Simulation summary

crystal & space group & system & method & remark & result \\
\hline
O$_7$TiV$_2$ & Pa$\bar{3}$ & $\mathrm{Vac_{O}}$[0] center, site 24d at 0.06 0.69 0.4, O-rich & r2SCAN & - & defect formation energy without geometry optimisation 5.27 eV \\
zinc gallate & Imma & $\mathrm{V_{Zn}}$ center, in the growth that favours it most & r²SCAN with HSE06 band edges & further charges may be stable & defect formation energy at mid-gap 2.88 eV \\
monoclinic hafnium oxide & P2$_1$/c & $\mathrm{V_{Hf}}$ center & HSE06 & v_Hf(+1) can rearrange into a lower defect; the host may rearrange around v_Hf(+1); a lower state of v_Hf(+1) may be missing; the host may rearrange around v_Hf(0) & donor level (+/0) above E$_v$ 0.75 eV; donor level (+/0) below E$_c$ 4.94 eV \\
beta-cadmium diphosphide & - & $\mathrm{V_{P}}$ center, site 8b at 0.02 0.02 0.63 & r²SCAN with HSE06 band edges & further charges may be stable & number of unpaired spins in charge state +1 0.00; number of unpaired spins in charge state 0 1; number of unpaired spins in charge state -1 0.00 \\